Calculated properties

tetragonal lanthanum dicarbide (No. 139)
functional: DFT (PBEsol)
E_form: -0.14 eV per atom
measured: formation enthalpy = -17 kcal/mol (298 K)

GaTeSiAs, sheet
functional: BEEF-vdW
remark: doubtful: it includes the strain energy of another functional's geometry
E_form: -0.09 eV per atom

ordered AlAs0.5P0.5 (No. 164), 2/2 superlattice
functional: r2SCAN meta-GGA
E_form: -0.37 eV per atom

LuLaCa4Ge2N2 (No. 123), 1/1 superlattice
functional: r2SCAN meta-GGA
E_form: -1.08 eV per atom

Co6TiTa (No. 107), 1/1 superlattice
functional: r2SCAN meta-GGA
remark: doubtful: it includes the strain energy of another functional's geometry
E_form: -0.11 eV per atom

Mg2Co2Ga3 (C2/m)
functional: DFT (PBEsol)
E_form: -0.25 eV per atom

NiFeZrHf (No. 38)
functional: optB86b-vdW
remark: doubtful: it includes the strain energy of another functional's geometry
E_form: -0.35 eV per atom

LaCaTeSe (No. 99), 4/4 superlattice
functional: vdW-DF-cx
remark: doubtful: it includes the strain energy of another functional's geometry
E_form: -1.84 eV per atom

RhMn (No. 221)
functional: RPA@PBEsol
remark: doubtful: it includes the strain energy of another functional's geometry
E_form: -0.32 eV per atom

CuLiSiS3 (No. 1), 2/2 superlattice
functional: DFT-LDA
remark: doubtful: it includes the strain energy of another functional's geometry
E_form: -0.86 eV per atom

niobium diboride (No. 166)
functional: r2SCAN meta-GGA
E_form: -0.69 eV per atom
measured: NbB2 (P6/mmm): formation enthalpy = -60 kcal/mol (298 K)

Ru2MnSb (No. 123)
functional: DFT (PBEsol)
E_form: 0.00 eV per atom

Zn2CdSb2 (No. 164)
functional: r2SCAN-L
remark: doubtful: it includes the strain energy of another functional's geometry
E_form: -0.03 eV per atom

InV2C (No. 194)
functional: r2SCAN meta-GGA
E_form: -0.46 eV per atom

CuPd2La2 (No. 65)
functional: DFT (PBEsol)
E_form: -0.54 eV per atom

MoTaC2 (No. 187), 2/2 superlattice
functional: RPA@r2SCAN
E_form: -0.22 eV per atom